First-principles data

At the PBEsol level, substitutional vanadium on the tin site in rutile tin dioxide (#136) (charge +1) shows a smallest eigenvalue of the on-site force-constant matrix of V of 14.8 eV/Å², a middle eigenvalue of the on-site force-constant matrix of V of 14.8 eV/Å² and an on-site force constant of V along the stiffest direction of 24.7 eV/Å².
According to transition-state theory on ωB97M-V//r²SCAN+rVV10, the reaction NH2* + CF3COOH → O2CCF3* + NH3 on amorphous Si3N4 with 4.3×10¹⁴ cm⁻² NH2 and 4.3×10¹⁴ cm⁻² NH (1.16 nm² cell, gas at 10 Pa) (remark: not checked against measurements; its edge-sharing tetrahedra may be unusually reactive; one patch of a glass that a learned potential made; the slab has a lower form) has a k_B T² d ln k_des/dT for the gaseous product at 250 °C of 0.38 eV and a log10[k_des(product) (s⁻¹)] at 250 °C of 11.4.
At the LAK on r²SCAN geometries level, a Zn atom (bonded to 3 O and 1 H; to 3 O without the defect; 2.11 Å from the defect) at an O vacancy holding two H (charge 0; as two H on metals; the missing O was bonded to 4 Zn; nearest metals Zn at 1.7 Å, Zn at 1.8 Å, Zn at 2.8 Å, Zn at 2.9 Å and Zn at 3.7 Å) in amorphous gallium-zinc oxide (1:5 Ga:Zn) (remark: such values missed their lab check; a learned potential made the glass) shows a ⁶⁷Zn quadrupolar coupling constant C_Q of 45.6 MHz.
At the r²SCAN+rVV10 level, the reaction Si-O + NH3 → Si-NH2 + H-O of one molecule with one Si-O bond in a-SiOₓ (x = 1.75, Si40O70 model) (at one 1.63 Å bond picked as typical, with the attacked Si bonded to 3 O and 1 Si, and the leaving O to 2 Si at an angle of 147° to the bond, in the product) (remark: the glass is a bond-switching model; other bonds change too; the attacked bond doesn't fully break) shows a net charge on the attacked Si by Bader partitioning of 2.49 e, an atoms-in-molecules (AIM) net charge of the leaving oxygen of -1.47 e, a q_Bader(N of the molecule) of -1.64 e and a Bader charge of the transferred hydrogen of 0.65 e.
According to scalar-relativistic MP2, a pair of neutral Nb and Sn atoms in vacuum (lowest electronic state found, head-on collision, by centre-of-mass energy) (remark: not checked against measurements) has a minimum internuclear distance at a collision energy of 1 eV of 2.050 Å, a minimum internuclear distance at a collision energy of 3 eV of 1.957 Å, a minimum internuclear distance at a collision energy of 10 eV of 1.750 Å, a minimum internuclear distance at a collision energy of 30 eV of 1.504 Å and a minimum internuclear distance at a collision energy of 100 eV of 1.211 Å.
According to r²SCAN+rVV10, a free-standing (001) film of 6 cation layers cut from tetragonal (P42/nmc) ZrO2 (indexed on a 3.6 × 3.6 × 5.2 Å cell, in-plane lattice relaxed, with areas as cut, bare) (remark: not checked against measurements; the film left that phase as it relaxed, and what it became depends on the search; the k-mesh can miss a band edge) has an average ionization potential of the two surfaces of 8.32 eV, a mean electron affinity of the two faces of 3.90 eV and a computed band-gap energy (counting any surface states) of 4.42 eV.
According to rev-vdW-DF2, the reaction cyclo[C(C(C)(CH3))CCC(CH2)CHCH]* → cyclo[C(C(C)(CH3))CCC(CH)CHCH]* + H* on Ru(0001) (remark: this method missed its lab check) has an activation energy from the adsorbed reactant of 0.84 eV.
According to HSE06, P21/c ZrO2 co-doped with 3.12% La and 3.12% Al on the cation sublattice, charge-compensated by vacancies on 1.56% of O sites (stress-free, one quasi-random Zr30LaAlO63 cell) has an orientationally averaged static dielectric constant, clamped cell of 20.1, a lowest eigenvalue of the clamped static dielectric tensor of 17.3, an intermediate principal value of the clamped static dielectric tensor of 21.0 and a largest principal static dielectric constant at fixed strain of 21.9.
According to r²SCAN with semicore states, an O atom (bonded to 1 In and 2 Ga at 1.82 to 2.11 Å) in amorphous In-Ga-Zn oxide (In:Ga:Zn = 2:2:1) (defect-free, quenched sample 2) (remark: such values missed their lab check; a learned potential made the glass) has a C_Q(¹⁷O) of 4.74 MHz.
According to HSE06 on r²SCAN geometries, the intrinsic stacking fault (ISF) on (111) in cubic boron arsenide (BAs) (#216) (under 3% compressive strain along the plane's normal, counting the work against that constant stress) (remark: not checked against measurements) has a fault energy per unit area of 111 mJ/m².
At the HSE06 level, interstitial oxygen (O(i)) in monoclinic HZO (HfZrO4) (#7) (polar orthorhombic phase, Hf and Zr in alternate (001) planes, charge -1, spin 1/2, about C1 symmetry, nucleus: O with 2 Hf at 2.06 to 2.15 Å and 1 Zr at 2.09 Å, 2.51 Å from the atom with the most spin) (remark: this charge is never the stable one) shows a ¹⁷O isotropic hyperfine coupling constant of -5.13 MHz, an anisotropic ¹⁷O hyperfine coupling constant b (A∥ = a + 2b) of -4.50 MHz, an oxygen-17 quadrupole coupling constant (QCC) of 1.91 MHz, a nuclear quadrupole coupling asymmetry η of 0.28, a N↑ − N↓ in the atom's Voronoi cell of 0.024 electrons and a PAW-sphere s spin population of the atom of 0.001 electrons.
According to rev-vdW-DF2, the reaction N(CH3)2* + H2O* → HN(CH3)2* + OH* on W(110) (remark: this method missed its lab check) has an activation energy E_a (reference: reactants adsorbed separately) of 0.42 eV.
According to LAK on r²SCAN geometries, an In atom (bonded to 5 O; to 6 O without the defect; 3.93 Å from the defect) at an O vacancy holding one H (charge -1; as H on metal; the missing O was bonded to 2 Ga and 1 Zn; nearest metals Zn at 1.6 Å, Ga at 1.8 Å, Ga at 1.9 Å, Zn at 3.2 Å and In at 3.3 Å) in InGaZnO4 in the amorphous state (remark: such values missed their lab check, which had only other elements; a learned potential made the glass; it may ionize in a larger cell; metals trap two of the electrons, and in HSE06 such forms are almost never as stable as charge +1) has a ¹¹⁵In quadrupolar coupling constant C_Q of 224 MHz.
According to ωB97M(2)//PBE0-D3(BJ), the gas-phase reaction Ti(NMe2)4(PH3) → Ti(NMe2)4 + PH3 (remark: not checked against measurements; a ligand is only loosely held) has an enthalpy of bond dissociation at 298 K of 10.4 kJ/mol.
At the r²SCAN+rVV10//rev-vdW-DF2 level, the reaction Ti(N(CH3)2)(NH3)* → Ti(HN(CH3)2)(NH2)* on N/Ti-terminated TiN(100) (remark: this method puts whole depositions too far uphill) shows a reaction energy with each species adsorbed separately of -0.09 eV.
At the scalar-relativistic r²SCAN level, an isolated pair of neutral Ne and W atoms (lowest electronic state found, the interaction energy over the bare nuclei's repulsion) (remark: not checked against measurements) shows a screening function of the repulsive pair potential at 0.25 Å of 0.166, a screening function of the repulsive pair potential at 0.3 Å of 0.128, a screening function of the repulsive pair potential at 0.35 Å of 0.0990, a screening function of the repulsive pair potential at 0.4 Å of 0.0781, a screening function of the repulsive pair potential at 0.45 Å of 0.0626 and a screening function of the repulsive pair potential at 0.5 Å of 0.0506.
At the r²SCAN+rVV10 level, the reaction Li* + F* + SiH4(g) → Li vacancy + LiH(g) + SiH3F(g) at a top Li atom (originally bonded to 5 F) on LiF(100) facet (1.18 nm² cell) (remark: this method missed its lab check on which materials etch) shows a ΔE_rxn per atom removed (overall reaction) of 5.14 eV.
According to ωB97M-V/SMD//B3LYP-D4, the intermediate in the aqueous cleavage of the Al-N bond of [Al(OH)3-NH2]⁻ (a cluster model of AlN in an alkali) by HF with H3O⁺ (3 further explicit waters, etchant at 1 mol/L, its parts already together, a path on which the metal first binds the new group; at this point: with the bond whole and a new group other than water on the metal) has an Al(central)–N(leaving) Wiberg index of 0.34, an IAO net charge q(Al) of the central atom of 1.51 e, an intrinsic atomic orbital (IAO) charge of the departing nitrogen of -0.80 e and an Al-F Wiberg bond order (new bond) of 0.51.
According to scalar-relativistic CCSD(T), an isolated pair of neutral Cr and Ge atoms (lowest electronic state found, classical scattering by the repulsive part of the potential, by centre-of-mass energy) (remark: not checked against measurements) has a MTCS at 100 eV of 3.68 Å², a MTCS at 300 eV of 2.24 Å², a MTCS at 1000 eV of 1.14 Å² and a MTCS at 3000 eV of 0.580 Å².
According to LDA on r²SCAN+rVV10 geometries, a slab model of the tetragonal ZrO2 (101) surface (P42/nmc, free-standing, 6 cation layers) (indexed on a 3.6 × 3.6 × 5.2 Å cell, bare, doped with 1 La for Zr and 1 interstitial H per 45 Å² cell, dopants in the second cation layer) (remark: the same calculation in r2SCAN+rVV10 missed its lab check) has a segregation energy relative to the film center (negative if favorable) of -0.545 eV per La.
According to r²SCAN, an O atom (bonded to 2 In and 2 Zn at 1.96 to 2.21 Å) in amorphous In-Ga-Zn oxide (In:Ga:Zn = 5:1:6) (defect-free, quenched sample 1) (remark: such values missed their lab check; a learned potential made the glass) has a C_Q(¹⁷O) of -1.86 MHz and an asymmetry parameter of the nuclear quadrupole interaction of 0.15.
At the optB88-vdW//rev-vdW-DF2 level, the transfer of one H atom from adsorbed Cp to the Al-terminated Al3Ti(110) surface to leave adsorbed cyclo[CCHCHCHCH] (remark: not checked against measurements) shows a reaction energy with each species adsorbed separately of 0.48 eV.
At the RPBE level, the interface between bcc W(110) and CsCl-structured RuAl(110) (listed from the bottom up, matched at 11:6 surface cells, strained by up to 0.9%, each crystal's close-packed rows turned from the last one's by 9°) (remark: the same calculation in r2SCAN missed its lab check; an idealized interface) shows a W_a for RuAl over W of 4.14 J/m².
According to r²SCAN+rVV10, a short-circuited ZrB2(0001)/Hf0.5Zr0.5O2(001)/ZrB2(0001) capacitor with a polar Pca2_1 film and Zr-terminated electrodes (8 cation planes thick, ordered alloy, AlB2-type ZrB2 strained to fit the film, abrupt single-domain model, polarization counted from cubic fluorite, planes counted from the interface that the polarization points away from) (remark: not checked against measurements; the film became distorted at an interface) has an out-of-plane polar displacement of cations relative to anions in cation layer 2 of 0.24 Å, an out-of-plane polar displacement of cations relative to anions in cation layer 3 of 0.26 Å, an out-of-plane polar displacement of cations relative to anions in cation layer 4 of 0.26 Å, an out-of-plane polar displacement of cations relative to anions in cation layer 5 of 0.26 Å, an out-of-plane polar displacement of cations relative to anions in cation layer 6 of 0.26 Å and an out-of-plane polar displacement of cations relative to anions in cation layer 7 of 0.17 Å.
According to ωB97X-D3(BJ), gaseous MoHCl3⁻ (quartet, anion of: trichlorohydridomolybdenum) has a Hirshfeld spin population on each Cl atom of 0.14.
According to r²SCAN-D4//ωB97X-D3(BJ), the gas-phase dissociative ionization e⁻ + Hf(NMe2)3(OiPr) → Hf(NMe2)3 + OiPr⁺ (rearranged) + 2 e⁻ (remark: not checked against measurements) has a reaction threshold energy from thermochemistry at 0 K of 10.83 eV.
According to transition-state theory on rev-vdW-DF2//r²SCAN+rVV10, the reaction SiMe3(NMe2) → SiMe3* + NMe2* (opening one of the surface's Si-O bonds; SiMe3(NMe2) = (dimethylamino)trimethylsilane) on alpha-cristobalite SiO2(101) with 4.9 surface Si-H sites/nm² (1.63 nm² cell, gas at 10 Pa) (remark: this method missed its lab check on sticking probabilities; the product can fall back, so it assumes a further step that takes 1 s; with estimated vibrations) has a log10 of the site-normalized net reaction rate in s⁻¹ at 150 °C, with competing channels neglected of -28.5, a log10 of the site-normalized net reaction rate in s⁻¹ at 250 °C, with competing channels neglected of -26.1, a log10 of the site-normalized net reaction rate in s⁻¹ at 350 °C, with competing channels neglected of -24.5 and a log10 of the site-normalized net reaction rate in s⁻¹ at 450 °C, with competing channels neglected of -23.3.
At the HSE06 level, P-for-S substitution in a freestanding 1T-phase ZrS2 monolayer (remark: such values missed their lab check) shows a double donor level (2+/+) above E_v of 0.41 eV, a double donor level (2+/+) below E_c of 1.64 eV, a Fermi-level position of the +2/+1 charge-state transition, with the vacuum level as zero of -6.70 eV, a transition level (+/-) above E_v of 0.92 eV, a transition level (+/-) below E_c of 1.14 eV and a Fermi-level position of the +1/-1 charge-state transition, with the vacuum level as zero of -6.19 eV.
According to rev-vdW-DF2, PF2(a) → PF(a) + F(a) on the Mo(110) facet has a breaking P-F bond distance at the TS of 1.90 Å, an imaginary frequency of the transition state (magnitude, rigid slab) of 120 cm⁻¹, a net adsorbate charge at the transition state from Bader analysis of -0.90 e and a zero-point energy correction to the forward activation energy of -0.02 eV.
According to HSE06 on r²SCAN+rVV10 geometries, zinc-doped tetragonal Hf0.5Zr0.5O2 (space group P42/nmc) with Zn on 3.12% of its cation sites and compensating vacancies on 1.56% of its O sites (clamped to the polar phase's (111) plane at 0% biaxial strain, in its own lowest orientation, one quasi-random Zr16Hf15ZnO63 cell) (remark: not checked against measurements) has a computed band-gap energy (counting any defect levels) of 5.70 eV.
According to r²SCAN, an O atom (bonded to 3 In and 1 Ga; 2.66 Å from the defect) at an O vacancy (charge 0; the missing O was bonded to 2 In and 2 Ga; nearest metals In at 2.1 Å, In at 2.1 Å, Ga at 2.1 Å, Ga at 2.4 Å and In at 3.5 Å) in amorphous mixed oxide of indium, gallium and zinc in the atomic proportions 3:2:1 (remark: not checked against measurements; a learned potential made the glass; with the core hole its sign may differ) has an O 1s binding energy shift in the initial-state approximation, relative to the O mean in the pristine film of 0.21 eV and an initial-state contribution to the O 1s binding energy shift, referenced to the same atom with no defect present of 0.17 eV.
According to r²SCAN on r²SCAN+rVV10 geometries, a surface O atom (bonded to 2 H and Hf; donating an H bond to Cl, donating an H bond to O; 0.1 Å below the adsorbate-free surface's top heavy atom) beside reacted Si2Cl6 (split into Cl5Si2 (on O) and Cl (with no bond to the surface)) on OH-terminated amorphous HfO2 (6.7 OH nm⁻²) (coverage 0.84 per nm²) (remark: one small patch, and a learned potential made the glass; other products may be lower) has a ground-state q_Bader(O) of -1.34 e and a net Bader charge of the core-ionized oxygen atom, core-hole charge included of -0.85 e.